With SevenNet-l3i5 (machine-learned potential), we obtain for Pb2Ge2SSeTe2 (space group Pmm2) (remark: doubtful: the cell and its end members may not have kept one structure) a mixing energy relative to Pb4SSeTe2 and Ge4SSeTe2 in the Pmm2 structure of 31.97 meV/atom.
With SevenNet-l3i5 (machine-learned potential), we obtain for PbGe3SSeTe2 (space group Pmm2) (remark: doubtful: the cell and its end members may not have kept one structure) a mixing energy relative to Pb4SSeTe2 and Ge4SSeTe2 in the Pmm2 structure of 7.182 meV/atom.